With DFT-PBEsol, we obtain for the Ru_Al defect in cubic Mo3Al (Pm-3n, cubic) (remark: not checked against measurements) an E_f − E_f,min for Ru sites, Mo-rich limit bounded by zero native defect formation energy of 0.00 eV, an E_f − E_f,min for Ru sites, Al-rich limit bounded by zero native defect formation energy of 2.36 eV and a relative formation energy of Ru (most stable site = 0) at chemical potentials midway between the two limits of 1.00 eV.
With RPBE, we obtain for the Ru_Si defect in orthorhombic NiSi (Pnma, orthorhombic) (remark: not checked against measurements) an E_f − E_f,min for Ru sites, Ni-rich limit bounded by zero native defect formation energy of 1.32 eV, an E_f − E_f,min for Ru sites, Si-rich limit bounded by zero native defect formation energy of 5.07 eV and a relative formation energy of Ru (most stable site = 0) at chemical potentials midway between the two limits of 3.19 eV.
Calculations on Ru on Mo's site in MoSi2 (I4/mmm) with DFT-PBEsol (remark: not checked against measurements) yield an E_f − E_f,min for Ru sites, Mo-rich limit bounded by zero native defect formation energy of 0.74 eV, an E_f − E_f,min for Ru sites, Si-rich limit bounded by zero native defect formation energy of 0.00 eV and a relative formation energy of Ru (most stable site = 0) at chemical potentials midway between the two limits of 0.00 eV.
Calculations on the Ru_Al defect in tetragonal Al3Nb (I4/mmm, tetragonal) (Al(4d) site in the D0_22 phase) with RPBE (remark: not checked against measurements) yield an E_f − E_f,min for Ru sites, Al-rich limit bounded by zero native defect formation energy of 3.05 eV, an E_f − E_f,min for Ru sites, Nb-rich limit bounded by zero native defect formation energy of 0.00 eV and a relative formation energy of Ru (most stable site = 0) at chemical potentials midway between the two limits of 1.14 eV.
Calculations on Ru on Al's site in Al3Zr (I4/mmm) (the 4c Al site, D023 structure) with RPBE (remark: not checked against measurements) yield an E_f − E_f,min for Ru sites, Al-rich limit bounded by zero native defect formation energy of 1.42 eV, an E_f − E_f,min for Ru sites, Zr-rich limit bounded by zero native defect formation energy of 0.00 eV and a relative formation energy of Ru (most stable site = 0) at chemical potentials midway between the two limits of 0.00 eV.
With DFT-PBEsol, we obtain for the Ru_Al defect in cubic NiAl (Pm-3m, cubic) (remark: not checked against measurements) an E_f − E_f,min for Ru sites, Ni-rich limit bounded by zero native defect formation energy of 0.79 eV, an E_f − E_f,min for Ru sites, Al-rich limit bounded by zero native defect formation energy of 2.79 eV and a relative formation energy of Ru (most stable site = 0) at chemical potentials midway between the two limits of 1.79 eV.